When Ga3SeS2 (C2/m) is calculated with HSE06@PBE, the calculated band gap is 2.03 eV.
We ran HSE06@PBE on Hf2BiKO6 (Amm2, orthorhombic) (15 GPa) and found that its calculated band gap is 5.37 eV.
When TiSiO4 (Cmmm, orthorhombic) (+1.6% (001) biaxial strain, out-of-plane dimension fixed) is calculated with WC, the calculated band gap is 1.09 eV.
When ZnMg5O6 (C2/m, monoclinic) is calculated with AM05, the calculated band gap is 3.62 eV.
When 2H-CuGaO2 (P63/mmc) (-1% biaxial strain in the (0001) plane) is calculated with GW (G₀W₀@PBE), the calculated band gap is 1.89 eV. In the lab, unstrained CuGaO2 (delafossite) shows an optical gap of 3.6 eV (direct absorption edge).
We ran PBE0@PBE on GaIn3Se4 (P3m1, trigonal) (uniaxial ε_[1-100] = +2%, ε⊥ = 0) and found that its calculated band gap is 1.42 eV.
We ran PBE0@PBE on double perovskite WMgBa2O6 (Fm-3m, cubic) (uniaxial [001] strain of -4.5%) and found that its calculated band gap is 5.15 eV.
We ran DFT-r2SCAN on Zn2STe (R3m, rhombohedral) and found that its calculated band gap is 0.80 eV. Measurements on ZnS0.5Te0.5 (alloy) find a band gap of 2.36 eV.
When AlN (+1.5% (0001) biaxial strain, out-of-plane dimension fixed) is calculated with PBE+D3(BJ), the calculated band gap is 4.17 eV. In experiments on unstrained AlN (wurtzite, P63mc), the band gap is 6.2 eV (298 K).
We ran PBE0@PBE on rocksalt CsCl (4 GPa) and found that its calculated band gap is 7.13 eV. In experiments on CsCl (Pm-3m) at ambient pressure, the band gap is 8.3 eV.
We ran HSE06@PBE on GeSiO4 (C2221, orthorhombic) (shear strain of +3.6% between the [010] and [100] directions) and found that its calculated band gap is 5.94 eV.
We ran PBE0@PBE on AlGa2P3 (P3m1, trigonal) (-0.5% (11-20) biaxial strain) and found that its calculated band gap is 2.88 eV.
We ran DFT-HSE06 on Ti2LaKO6 (Pmm2, orthorhombic) and found that its calculated band gap is 3.32 eV.
When Fe2LaSrO6 (P4/mmm, tetragonal) is calculated with DFT-PBEsol, the calculated band gap is 0.00 eV.
We ran DFT-HSE06 on HfZr3O8 (P-42m) (-1% biaxial strain in the (110) plane) and found that its calculated band gap is 5.77 eV.
We ran PBE0@PBE on CaCl2 (Fm-3m) and found that its calculated band gap is 7.18 eV. Measurements on CaCl2 (Pnnm) find a band gap of 10.5 eV (single crystal, XPS and quantum yield).
When 3R-MoS2 (6 GPa) is calculated with HSE06@PBE, the calculated band gap is 0.87 eV.
When GeSb2Se2Te2 (Imm2) (at 1 GPa) is calculated with DFT-PBEsol, the calculated band gap is 0.00 eV.
We ran DFT-r2SCAN on γ′-PdFe3N and found that its calculated band gap is 0.00 eV.
When Ge2Si3C5 (P3m1, trigonal) (+1.5% (0001) biaxial strain) is calculated with DFT-PBEsol, the calculated band gap is 1.78 eV.
When WSnTe4 (P-6m2, hexagonal) (+1.5% (0001) biaxial strain) is calculated with r2SCAN+rVV10, the calculated band gap is 0.00 eV.
When CdAlS2Cl (P2/m) (at 4.5 GPa) is calculated with PBEsol+D3(BJ), the calculated band gap is 1.48 eV.
When Ga8Ru4Gd (I4/mmm, tetragonal) is calculated with LDA (VWN), the calculated band gap is 0.00 eV.
We ran DFT-HSE06 on TiWO5 (I4mm) and found that its calculated band gap is 2.04 eV.